Calculated properties

r²SCAN+rVV10 run on SiMe3(NMe2) adsorbed on AlN(10-10), with one OH on each top Al and one H on each top N, molecularly adsorbed at 1.08 per nm² (remark: the surface is metastable, as it has a lower form) finished: shortest hydrogen bond (O-H···N, from the surface's H to the acceptor) = 1.84 Å, largest change in Si-N bond length on adsorption = 0.021 Å, largest change in C-N bond length on adsorption = 0.013 Å
r²SCAN+rVV10 run on HBr on a GaAs(100)-(2×2) surface terminated by As-S heterodimers, molecularly adsorbed at 0.78 per nm² finished: shortest hydrogen bond (Br-H···S, from the adsorbate's H to the acceptor) = 2.08 Å, largest change in Br-H bond length on adsorption = 0.057 Å
r²SCAN+rVV10 run on acetic acid adsorbed on amorphous Si3N4 with 4.3 F and 4.3 NH per nm², molecularly adsorbed at 0.86 per nm² (remark: one small patch, and a learned potential made the glass; the surface is metastable, as it has a lower form; at best metastable, as a reacted form is lower in r2SCAN+rVV10) finished: shortest hydrogen bond (O-H···N, from the adsorbate's H to the acceptor) = 1.96 Å, largest change in C-O bond length on adsorption = -0.029 Å, largest change in O-H bond length on adsorption = 0.020 Å, largest change in C-H bond length on adsorption = 0.008 Å
r²SCAN+rVV10 run on SiHCl₃ adsorption on GaN(0001) covered by OH on 0.75 and H₂O on 0.25 of the top Ga atoms, molecularly adsorbed at 0.95 per nm² (remark: the slab has an unscreened polarization field; the surface is metastable, as it has a lower form; at best metastable, as a reacted form is lower in r2SCAN+rVV10) finished: shortest hydrogen bond (O-H···Cl, from the surface's H to the acceptor) = 2.56 Å, largest change in Si-Cl bond length on adsorption = 0.014 Å, largest change in Si-H bond length on adsorption = -0.004 Å
r²SCAN+rVV10 run on acetylacetone (enol) adsorbed on Ge(100)-(2×1), with one SH and one H on each dimer, and every SH on the same side of the row, coverage 0.78 per nm², intact finished: shortest hydrogen bond (S-H···O, from the surface's H to the acceptor) = 1.98 Å, largest change in O-H bond length on adsorption = -0.021 Å